Calculated properties

AMSET (on r2SCAN's bands) run on ThSn2O6 (space group C2/m), wavelength: 248, thickness: 2000, diameter: 80, bias: 5, gap: HSE06, bands: semilocal finished: electron mobility (μ_e) in the PD = 65.0 cm²/Vs, μ_p in the photodiode = 2.8 cm²/Vs